According to HSE06, Ba 3d5/2 in monoclinic barium bismuthate in C2/m has a binding energy with respect to the top of the valence band of 775.00 eV.
According to r2SCAN, O 1s in Ba3Lu2O6 in I4/mmm (reference: IrO2, in space group 136) has a binding energy with respect to the top of the valence band of 527.69 eV, a shift in binding energy of -2.31 eV, an initial-state contribution to the core-level shift of -3.74 eV and a final-state part of the XPS binding energy shift of 1.43 eV.
According to HSE06, Cu 2p3/2 in brannerite-type copper metavanadate in C2/m has a binding energy with respect to the top of the valence band of 928.53 eV.
At the HSE06 level, Mg 2p3/2 in MgCd2Se2S in Cmc2_1 shows a binding energy with respect to the top of the valence band of 48.90 eV.
At the r2SCAN level, O 1s in tribarium tungstate in Fm-3m (reference: IrO2, in space group 136) shows a binding energy with respect to the top of the valence band of 527.58 eV, a shift in binding energy of -2.42 eV, an initial-state contribution to the core-level shift of -3.72 eV and a final-state part of the XPS binding energy shift of 1.30 eV.
At the r2SCAN level, O 1s in sillenite Bi12TiO20 (reference: IrO2, in space group 136) shows a binding energy with respect to the top of the valence band of 527.99 eV, a shift in binding energy of -2.01 eV, an initial-state contribution to the core-level shift of -2.84 eV and a final-state part of the XPS binding energy shift of 0.83 eV.
At the HSE06 level, Sr 3d5/2 in orthorhombic antiperovskite Sr3SiO shows a binding energy with respect to the top of the valence band of 132.29 eV.
According to HSE06, N 1s in ordered Ga0.25Al0.75N in Cm has a binding energy with respect to the top of the valence band of 394.04 eV.
At the HSE06 level, Ba 3d5/2 in barium tetragermanate in P321 shows a binding energy with respect to the top of the valence band of 773.20 eV.
According to r2SCAN, Te 3d in ditellurium pentoxide in P2_1 (reference: NiTe2, in space group 164) has a binding energy with respect to the top of the valence band of 575.18 eV, a shift in binding energy of 2.56 eV, an initial-state contribution to the core-level shift of 0.67 eV and a final-state part of the XPS binding energy shift of 1.89 eV.
According to r2SCAN, O 1s in inverse spinel nickel aluminum oxide in Imma (reference: IrO2, in space group 136) has a binding energy with respect to the top of the valence band of 530.29 eV, a shift in binding energy of 0.29 eV, an initial-state contribution to the core-level shift of -1.99 eV and a final-state part of the XPS binding energy shift of 2.28 eV.
According to r2SCAN, Ni 2p in half-Heusler ThNiSn (reference: NiAl, in space group 221) has a binding energy with respect to the top of the valence band of 852.39 eV, a shift in binding energy of -0.41 eV, an initial-state contribution to the core-level shift of -0.51 eV and a final-state part of the XPS binding energy shift of 0.11 eV.
At the r2SCAN level, Ti 2p in β-barium orthotitanate (reference: titanium, in space group 194) shows a binding energy with respect to the top of the valence band of 453.92 eV, a shift in binding energy of 0.12 eV, an initial-state contribution to the core-level shift of -2.33 eV and a final-state part of the XPS binding energy shift of 2.45 eV.
At the HSE06 level, O 1s in tungsten(VI) oxide in P-42_1m shows a binding energy with respect to the top of the valence band of 527.02 eV.
At the HSE06 level, O 1s in ordered Hf0.875Zr0.125O2 in I-4m2 shows a binding energy with respect to the top of the valence band of 526.38 eV.
According to HSE06, the Bi 4f7/2 core level of Bi2WO6 in Aea2 has a binding energy with respect to the top of the valence band of 155.17 eV.